Computed values

| crystal | case | functional | remark | result |
|---|---|---|---|---|
| w-AlN | substitutional Ge on the Al site neighboring a vacancy on the N sublattice, total spin moment of 1 μB in the +1 charge state and 0 μB in the 0 charge state | DD-r²SCAN | such values missed their lab check | Franck–Condon energy EFC in final charge state +1, from the ground-state geometry of initial charge state 0 0.84 eV; mean number of phonons emitted (Huang–Rhys factor) on relaxing in charge state +1 from the charge 0 geometry 17; ħω_eff, charge state q = +1, along the +1/0 configuration coordinate 42 meV; Franck–Condon energy EFC in final charge state 0, from the ground-state geometry of initial charge state +1 0.86 eV; mean number of phonons emitted (Huang–Rhys factor) on relaxing in charge state 0 from the charge +1 geometry 16; ħω_eff, charge state q = 0, along the +1/0 configuration coordinate 45 meV |
| Te-substituted GaP (F-43m, P-site dopant fraction 6.25%, dopant concentration 1.5×10²¹ cm⁻³) | periodically repeated neutral dopants, lattice constants fixed at the undoped r2SCAN values, no SOC | r2SCAN | not checked against measurements | doped-to-undoped band velocity ratio at the Fermi surface, corrected for supercell band folding 1.01; fraction of spectral weight remaining in the unfolded band at the Fermi surface (FS) 95 %; proportion of the band's wavefunction weight on Te sites at E = EF 3.5 %; wavefunction weight of the undoped band on the replaced atom at kF 2.5 % |